Calculated properties

atomic Al adsorbed on Al/Sc-terminated Al3Sc(111) (in-plane cell area 1.16 nm²) was studied in rev-vdW-DF2 (remark: not checked against measurements; at best metastable in rev-vdW-DF2; lies above a mixture of thinner and denser layers in rev-vdW-DF2), where its average formation energy per adsorbate at a coverage of 15.5 nm⁻², relative to bulk Al equals 0.00 eV.
Within RPBE//rev-vdW-DF2, atomic boron adsorbed as a layer on Ru(10-15) (in-plane cell area 1.35 nm²) (remark: the surface itself rearranges) is found to have a mean reaction energy per adsorbate for forming the adlayer from BH3(g) and H2(g), at 5.9 nm⁻² of -1.46 eV, a mean reaction energy per adsorbate for forming the adlayer from BH3(g) and H2(g), at 8.9 nm⁻² of -1.45 eV, a mean reaction energy per adsorbate for forming the adlayer from BH3(g) and H2(g), at 11.8 nm⁻² of -1.41 eV, a mean reaction energy per adsorbate for forming the adlayer from BH3(g) and H2(g), at 14.8 nm⁻² of -1.31 eV and a mean reaction energy per adsorbate for forming the adlayer from BH3(g) and H2(g), at 23.6 nm⁻² of -1.15 eV.
an atomic Cl adlayer on the Si-terminated ZrSi2(021) surface (c < a < b) (in-plane cell area 0.92 nm²) was studied in rev-vdW-DF2 (remark: not checked against measurements; the surface itself rearranges; at best metastable in rev-vdW-DF2; may be far too high, as forms that rebuild the surface were set aside), where its mean reaction energy per adsorbate for forming the adlayer from Cl2(g), at 12.0 nm⁻² equals -1.79 eV.
an adlayer of SiH on Si-terminated C49-TiSi2(021) (axes a < c < b) (1.36 nm² cell) was studied in optB88-vdW//rev-vdW-DF2 (remark: not checked against measurements), where its mean reaction energy per adsorbate for forming the adlayer from SiH4(g) and H2(g), at 11.8 nm⁻² equals -0.20 eV and its mean reaction energy per adsorbate for forming the adlayer from SiH4(g) and H2(g), at 12.5 nm⁻² equals -0.16 eV.
Within RPBE//rev-vdW-DF2, surface-bound CH3O on the mixed Co/Si-terminated (100) plane of CoSi (in-plane cell area 1.17 nm²) (remark: not checked against measurements; the surface itself rearranges; lies above a mixture of thinner and denser layers in rev-vdW-DF2) is found to have a mean energy of formation per adspecies at a surface density of 7.7 nm⁻², relative to CH4(g), H2O(g) and H2(g) of 1.29 eV.
Within rev-vdW-DF2, adsorbed layer of Si atoms on Co/Si-terminated CoSi2(110) (in-plane cell area 1.21 nm²) (remark: not checked against measurements; at best metastable in rev-vdW-DF2) is found to have a mean reaction energy per adsorbate for forming the adlayer from SiH4(g) and H2(g), at 16.5 nm⁻² of -0.24 eV.
SiH3 adlayer on the Pt(111) surface (in-plane cell area 1.29 nm²) was studied in RPBE//rev-vdW-DF2, where its mean reaction energy per adsorbate for forming the adlayer from SiH4(g) and H2(g), at 0.8 nm⁻² equals -0.75 eV, its mean reaction energy per adsorbate for forming the adlayer from SiH4(g) and H2(g), at 1.6 nm⁻² equals -0.75 eV, its mean reaction energy per adsorbate for forming the adlayer from SiH4(g) and H2(g), at 2.3 nm⁻² equals -0.74 eV and its mean reaction energy per adsorbate for forming the adlayer from SiH4(g) and H2(g), at 3.1 nm⁻² equals -0.74 eV.
Within r2SCAN+rVV10//rev-vdW-DF2, Cl overlayer of adatoms on Al-terminated Al3Ti(110) (in-plane cell area 1.4 nm²) (remark: not checked against measurements; the surface itself rearranges; at best metastable in rev-vdW-DF2; may be far too high, as forms that rebuild the surface were set aside) is found to have a mean reaction energy per adsorbate for forming the adlayer from Cl2(g), at 8.6 nm⁻² of -2.38 eV.
Within r2SCAN+rVV10//rev-vdW-DF2, atomic Hf adsorbed on Hf/N-terminated HfN(100) (in-plane cell area 1.03 nm²) (remark: not checked against measurements; may include the slab's own magnetism; the program warned about an electronic state) is found to have an average formation energy per adsorbate at a coverage of 9.7 nm⁻², relative to bulk Hf of -0.08 eV.
Within RPBE//rev-vdW-DF2, adsorbed I atoms on the Si-terminated PtSi(011) facet (b < a < c setting) (in-plane cell area 1.58 nm²) (remark: not checked against measurements; lies above a mixture of thinner and denser layers in rev-vdW-DF2) is found to have a mean reaction energy per adsorbate for forming the adlayer from I2(g), at 8.9 nm⁻² of -0.30 eV.
Within RPBE//rev-vdW-DF2, Si-terminated NiSi2(111) with an adlayer of SiCl (in-plane cell area 1.15 nm²) (remark: not checked against measurements; the surface itself rearranges; at best metastable in rev-vdW-DF2) is found to have a mean energy of formation per adspecies at a surface density of 11.3 nm⁻², relative to SiH4(g), HCl(g) and H2(g) of 0.09 eV.
Within rev-vdW-DF2, an adlayer of atomic Cl on Si-terminated TaSi2(10-12) (1.53 nm² cell) (remark: not checked against measurements; the surface itself rearranges; may be far too high, as forms that rebuild the surface were set aside) is found to have a mean reaction energy per adsorbate for forming the adlayer from Cl2(g), at 10.5 nm⁻² of -1.83 eV.
Within optB88-vdW//rev-vdW-DF2, an adlayer of atomic F on Al/Ni-terminated NiAl(110) (0.94 nm² cell) (remark: not checked against measurements; lies above a mixture of thinner and denser layers in rev-vdW-DF2) is found to have a mean reaction energy per adsorbate for forming the adlayer from F2(g), at 4.3 nm⁻² of -3.89 eV, a mean reaction energy per adsorbate for forming the adlayer from F2(g), at 6.4 nm⁻² of -3.84 eV, a mean reaction energy per adsorbate for forming the adlayer from F2(g), at 8.5 nm⁻² of -3.85 eV and a mean reaction energy per adsorbate for forming the adlayer from F2(g), at 10.7 nm⁻² of -3.86 eV.
layer of Mo adatoms on the Si-terminated (112) surface of tetragonal MoSi2 (in-plane cell area 1.24 nm²) was studied in optB88-vdW//rev-vdW-DF2 (remark: not checked against measurements), where its average formation energy per adsorbate at a coverage of 0.8 nm⁻², relative to bulk Mo equals 0.71 eV, its average formation energy per adsorbate at a coverage of 3.2 nm⁻², relative to bulk Mo equals 0.60 eV, its average formation energy per adsorbate at a coverage of 4.8 nm⁻², relative to bulk Mo equals 0.57 eV, its average formation energy per adsorbate at a coverage of 6.5 nm⁻², relative to bulk Mo equals 0.58 eV, its average formation energy per adsorbate at a coverage of 17.7 nm⁻², relative to bulk Mo equals 0.58 eV and its average formation energy per adsorbate at a coverage of 19.4 nm⁻², relative to bulk Mo equals 0.59 eV.
Within r2SCAN+rVV10//rev-vdW-DF2, an adlayer of N(CH3)2 on Si-terminated Mo5Si3(110) (1.01 nm² cell) (remark: not checked against measurements) is found to have a mean energy of formation per adspecies at a surface density of 1.0 nm⁻², relative to CH4(g), NH3(g) and H2(g) of 0.76 eV, a mean energy of formation per adspecies at a surface density of 2.0 nm⁻², relative to CH4(g), NH3(g) and H2(g) of 0.97 eV, a mean energy of formation per adspecies at a surface density of 3.0 nm⁻², relative to CH4(g), NH3(g) and H2(g) of 1.13 eV, a mean energy of formation per adspecies at a surface density of 4.0 nm⁻², relative to CH4(g), NH3(g) and H2(g) of 1.21 eV, a mean energy of formation per adspecies at a surface density of 5.0 nm⁻², relative to CH4(g), NH3(g) and H2(g) of 1.36 eV and a mean energy of formation per adspecies at a surface density of 6.0 nm⁻², relative to CH4(g), NH3(g) and H2(g) of 1.73 eV.
Within r2SCAN+rVV10//rev-vdW-DF2, an adlayer of atomic Si on Mo(111) (1.2 nm² cell) is found to have a mean reaction energy per adsorbate for forming the adlayer from SiH4(g) and H2(g), at 0.8 nm⁻² of -2.07 eV, a mean reaction energy per adsorbate for forming the adlayer from SiH4(g) and H2(g), at 5.8 nm⁻² of -2.16 eV, a mean reaction energy per adsorbate for forming the adlayer from SiH4(g) and H2(g), at 6.7 nm⁻² of -1.95 eV, a mean reaction energy per adsorbate for forming the adlayer from SiH4(g) and H2(g), at 8.3 nm⁻² of -1.66 eV, a mean reaction energy per adsorbate for forming the adlayer from SiH4(g) and H2(g), at 11.6 nm⁻² of -1.31 eV and a mean reaction energy per adsorbate for forming the adlayer from SiH4(g) and H2(g), at 14.1 nm⁻² of -1.12 eV.
atomic carbon adsorbed as a layer on Ir(111) (in-plane cell area 1.03 nm²) was studied in optB88-vdW//rev-vdW-DF2, where its mean reaction energy per adsorbate for forming the adlayer from CH4(g) and H2(g), at 1.0 nm⁻² equals 1.46 eV, its mean reaction energy per adsorbate for forming the adlayer from CH4(g) and H2(g), at 3.9 nm⁻² equals 1.61 eV, its mean reaction energy per adsorbate for forming the adlayer from CH4(g) and H2(g), at 5.8 nm⁻² equals 1.83 eV, its mean reaction energy per adsorbate for forming the adlayer from CH4(g) and H2(g), at 6.8 nm⁻² equals 1.93 eV, its mean reaction energy per adsorbate for forming the adlayer from CH4(g) and H2(g), at 7.8 nm⁻² equals 2.08 eV and its mean reaction energy per adsorbate for forming the adlayer from CH4(g) and H2(g), at 9.7 nm⁻² equals 2.35 eV.
an adlayer of atomic O on Ni/Si-terminated NiSi(010) (axes b < a < c) (1.16 nm² cell) was studied in RPBE//rev-vdW-DF2 (remark: not checked against measurements; the surface itself rearranges), where its mean reaction energy per adsorbate for forming the adlayer from O2(g), at 6.9 nm⁻² equals -3.16 eV, its mean reaction energy per adsorbate for forming the adlayer from O2(g), at 10.4 nm⁻² equals -3.10 eV, its mean reaction energy per adsorbate for forming the adlayer from O2(g), at 11.3 nm⁻² equals -3.03 eV, its mean reaction energy per adsorbate for forming the adlayer from O2(g), at 12.1 nm⁻² equals -2.96 eV and its mean reaction energy per adsorbate for forming the adlayer from O2(g), at 13.9 nm⁻² equals -2.86 eV.
Within r2SCAN+rVV10//rev-vdW-DF2, a layer of CN adsorbed on the silicon-terminated (210) face of TiSi (indexed with b < c < a) (in-plane cell area 0.97 nm²) (remark: not checked against measurements) is found to have a mean energy of formation per adspecies at a surface density of 1.0 nm⁻², relative to CH4(g), NH3(g) and H2(g) of 2.29 eV, a mean energy of formation per adspecies at a surface density of 2.1 nm⁻², relative to CH4(g), NH3(g) and H2(g) of 2.37 eV, a mean energy of formation per adspecies at a surface density of 3.1 nm⁻², relative to CH4(g), NH3(g) and H2(g) of 2.52 eV, a mean energy of formation per adspecies at a surface density of 4.1 nm⁻², relative to CH4(g), NH3(g) and H2(g) of 2.60 eV, a mean energy of formation per adspecies at a surface density of 6.2 nm⁻², relative to CH4(g), NH3(g) and H2(g) of 2.77 eV and a mean energy of formation per adspecies at a surface density of 8.2 nm⁻², relative to CH4(g), NH3(g) and H2(g) of 2.93 eV.
adsorbed layer of Ti atoms on Si/Ti-terminated Ti5Si3(0001) (in-plane cell area 1.44 nm²) was studied in optB88-vdW//rev-vdW-DF2 (remark: not checked against measurements; its magnetic state may differ from rev-vdW-DF2's), where its average formation energy per adsorbate at a coverage of 2.8 nm⁻², relative to bulk Ti equals 0.00 eV, its average formation energy per adsorbate at a coverage of 4.2 nm⁻², relative to bulk Ti equals -0.01 eV, its average formation energy per adsorbate at a coverage of 15.3 nm⁻², relative to bulk Ti equals 0.07 eV and its average formation energy per adsorbate at a coverage of 16.0 nm⁻², relative to bulk Ti equals 0.06 eV.
surface-bound CN on the Al-terminated (001) plane of theta-phase CuAl2 (in-plane cell area 1.46 nm²) was studied in optB88-vdW//rev-vdW-DF2 (remark: not checked against measurements; the surface itself rearranges), where its mean energy of formation per adspecies at a surface density of 4.1 nm⁻², relative to CH4(g), NH3(g) and H2(g) equals 1.97 eV and its mean energy of formation per adspecies at a surface density of 6.8 nm⁻², relative to CH4(g), NH3(g) and H2(g) equals 2.04 eV.
atomic chlorine adsorbed as a layer on Rh(211) (in-plane cell area 1.07 nm²) was studied in rev-vdW-DF2, where its mean reaction energy per adsorbate for forming the adlayer from Cl2(g), at 0.9 nm⁻² equals -2.46 eV, its mean reaction energy per adsorbate for forming the adlayer from Cl2(g), at 3.7 nm⁻² equals -2.32 eV, its mean reaction energy per adsorbate for forming the adlayer from Cl2(g), at 5.6 nm⁻² equals -2.19 eV, its mean reaction energy per adsorbate for forming the adlayer from Cl2(g), at 7.5 nm⁻² equals -2.04 eV and its mean reaction energy per adsorbate for forming the adlayer from Cl2(g), at 9.4 nm⁻² equals -1.81 eV.
an overlayer of NH2 species on the ScSi(010) slab terminated by both Sc and Si atoms (bulk axes c < a < b) (in-plane cell area 1.16 nm²) was studied in rev-vdW-DF2 (remark: not checked against measurements), where its mean reaction energy per adsorbate for forming the adlayer from NH3(g) and H2(g), at 0.9 nm⁻² equals -1.39 eV, its mean reaction energy per adsorbate for forming the adlayer from NH3(g) and H2(g), at 3.4 nm⁻² equals -1.39 eV, its mean reaction energy per adsorbate for forming the adlayer from NH3(g) and H2(g), at 5.2 nm⁻² equals -1.23 eV and its mean reaction energy per adsorbate for forming the adlayer from NH3(g) and H2(g), at 6.9 nm⁻² equals -1.13 eV.
an acetylacetonate (acac) adlayer on Al/Ir-terminated IrAl(110) (1.02 nm² cell, acac: acetylacetonate) was studied in RPBE//rev-vdW-DF2 (remark: not checked against measurements; lies above a mixture of thinner and denser layers in rev-vdW-DF2), where its mean energy of formation per adspecies at a surface density of 3.9 nm⁻², relative to CH4(g), H2O(g) and H2(g) equals 7.23 eV.
Within optB88-vdW//rev-vdW-DF2, the Si-terminated RhSi(011) surface (MnP type, axes b < a < c) with adsorbed O atoms (in-plane cell area 1.58 nm²) (remark: not checked against measurements) is found to have a mean reaction energy per adsorbate for forming the adlayer from O2(g), at 0.6 nm⁻² of -2.38 eV.
an adlayer of Cp on Si-terminated IrSi(011) (axes b < a < c) (in-plane cell area 1.57 nm²) was studied in optB88-vdW//rev-vdW-DF2 (remark: not checked against measurements; at best metastable in rev-vdW-DF2; a forced packing, past saturation), where its mean reaction energy per adsorbate for forming the adlayer from CH4(g) and H2(g), at 5.7 nm⁻² equals 6.11 eV.
surface-bound NH on the mixed Al/Ru-terminated (110) plane of RuAl (in-plane cell area 1.01 nm²) was studied in rev-vdW-DF2 (remark: not checked against measurements), where its mean reaction energy per adsorbate for forming the adlayer from NH3(g) and H2(g), at 12.8 nm⁻² equals -0.12 eV.
Within r2SCAN+rVV10//rev-vdW-DF2, an adlayer of atomic Cl on Co(0001) (0.85 nm² cell) (remark: not checked against measurements) is found to have a mean reaction energy per adsorbate for forming the adlayer from Cl2(g), at 9.4 nm⁻² of -2.39 eV and a mean reaction energy per adsorbate for forming the adlayer from Cl2(g), at 10.6 nm⁻² of -2.19 eV.
Within optB88-vdW//rev-vdW-DF2, an adlayer of CHC on N-terminated ε-TaN(10-11) (1.12 nm² cell) (remark: not checked against measurements) is found to have a mean reaction energy per adsorbate for forming the adlayer from CH4(g) and H2(g), at 0.9 nm⁻² of 1.85 eV, a mean reaction energy per adsorbate for forming the adlayer from CH4(g) and H2(g), at 2.7 nm⁻² of 1.93 eV, a mean reaction energy per adsorbate for forming the adlayer from CH4(g) and H2(g), at 3.6 nm⁻² of 1.92 eV, a mean reaction energy per adsorbate for forming the adlayer from CH4(g) and H2(g), at 4.5 nm⁻² of 2.35 eV, a mean reaction energy per adsorbate for forming the adlayer from CH4(g) and H2(g), at 5.4 nm⁻² of 2.63 eV and a mean reaction energy per adsorbate for forming the adlayer from CH4(g) and H2(g), at 6.3 nm⁻² of 2.88 eV.
an adlayer of CHC on Ni-terminated δ-Ni2Si(100) (axes b < a < c) (1.05 nm² cell) was studied in RPBE//rev-vdW-DF2 (remark: not checked against measurements), where its mean reaction energy per adsorbate for forming the adlayer from CH4(g) and H2(g), at 6.7 nm⁻² equals 4.21 eV and its mean reaction energy per adsorbate for forming the adlayer from CH4(g) and H2(g), at 7.6 nm⁻² equals 4.28 eV.
Within optB88-vdW//rev-vdW-DF2, Al-terminated Al3Ta(110) with an adlayer of Al(CH3) (in-plane cell area 1.4 nm²) (remark: not checked against measurements; lies above a mixture of thinner and denser layers in rev-vdW-DF2) is found to have a mean reaction energy per adsorbate for forming the adlayer from Al(s), CH4(g) and H2(g), at 2.9 nm⁻² of 0.26 eV and a mean reaction energy per adsorbate for forming the adlayer from Al(s), CH4(g) and H2(g), at 4.3 nm⁻² of 0.14 eV.
atomic aluminum adsorbed as a layer on Ni(111) (in-plane cell area 0.85 nm²) was studied in rev-vdW-DF2 (remark: not checked against measurements), where its average formation energy per adsorbate at a coverage of 1.2 nm⁻², relative to bulk Al equals -0.64 eV, its average formation energy per adsorbate at a coverage of 9.4 nm⁻², relative to bulk Al equals -0.91 eV, its average formation energy per adsorbate at a coverage of 11.8 nm⁻², relative to bulk Al equals -0.86 eV, its average formation energy per adsorbate at a coverage of 14.2 nm⁻², relative to bulk Al equals -0.82 eV, its average formation energy per adsorbate at a coverage of 15.3 nm⁻², relative to bulk Al equals -0.77 eV and its average formation energy per adsorbate at a coverage of 18.9 nm⁻², relative to bulk Al equals -0.41 eV.